An F atom (bonded to Hf of the surface) of reacted XeF2 (split into Xe (on Hf) and 2 × F (on Hf)) on hydroxylated m-HfO2(-111) slab with 2.3 singly coordinated and 2.3 bridge-bonded OH groups per nm² of surface (0.76 nm⁻² coverage) was studied in r2SCAN+rVV10 (remark: other products may be lower), where its bond length F-Hf (to the surface) equals 1.94 Å and its height above the adsorbate-free surface's top heavy atom equals 0.4 Å.